CdZnSe2 (P3m1), (11-20) surface, 6.1 Å film / r2SCAN+D4 / ionization energy: 6.05 eV
monoclinic Ga2SeS (Cm, No. 8), two-dimensional crystal, 2-layer stack / PBE0@PBE (remark: doubtful) / ionization energy: 6.29 eV